DFT results

compound; space group; case; theory; remark; work function φ [eV]
Ir6NiGa5; -; (001) film, about 13 Å thick ({110} on the underlying cubic axes); HSE06; doubtful; 5.05
Y₃Pt₂AuZn₃; #189; (10-10) slab, 12.6 Å thin film; r2SCAN; -; 3.36
Ti₂Ga; #63; (0 0 1) slab, 9.1 Å thin film; r2SCAN; -; 4.35
Ba₂PtAs₂; #12; (0 1 0) slab, 8.5 Å thin film; WC; -; 2.35
RbKPt₂O₄; #38; (0 1 0) slab, 4.7 Å thin film; TM; doubtful; 2.99
SrCuPtGe₂; #119; (1 0 0) slab, 8.6 Å thin film; PBEsol; -; 3.85
Pd₆Cu₅Ge; -; film, in (010) orientation,, around 13 Å in thickness, indices relative to the ordered structure's axes; r2SCAN; -; 4.78
Sc₃Cu; #71; (0 1 0) slab, 7.1 Å thin film; HSE06; -; 3.42
BaMgAg₂In; #119; (1 0 0) slab, 6.8 Å thin film; GAM; -; 3.11
In₈Al; #139; (1 0 0) slab, 20.3 Å thin film; HISS; -; 4.03
WRu5; P-62m; (10-10) surface, 12.2 Å film; r2SCAN; -; 4.45
TaWMo₂; #71; (0 1 0) slab, 6.7 Å thin film; LDA; -; 4.97
Mo₂CoNiSi₂; #160; (11-20) slab, 7.7 Å thin film; PBEsol; -; 4.77
Sr₂TcO₄; #139; (0 0 1) slab, 6.4 Å thin film; r2SCAN; -; 1.93
Ti2WAl; P4/mmm; (110) surface, 11.4 Å film; HSE06; -; 4.64
ZrTaSi; #129; (1 0 0) slab, 9.5 Å thin film; r2SCAN+SOC; -; 4.04
Au₆AgSn₈; #148; (11-20) slab, 8.1 Å thin film; PBEsol; -; 4.31
LaYBi; P4/nmm; (100) surface, 9.2 Å film; LDA; -; 3.34
V2Mo; -; (110) film, about 11 Å thick; PBEsol; -; 4.78
SmRh; Pm-3m; (110) surface, 4.8 Å film; PBEsol+SOC; -; 2.94
PtPd8Sn2; -; (001) film, about 12 Å thick (on the ordered crystal's own axes), with Cu for the outermost Pd; HSE06; -; 4.26
MoCu5; P4/mmm; (110) surface, 9.0 Å film; HSE12s; -; 4.10
CaMgLaAg; #99; (1 1 0) slab, 5.3 Å thin film; HISS+SOC; -; 2.99
Ti₃PdAl₂; #65; (1 0 0) slab, 9.5 Å thin film; r2SCAN; -; 4.04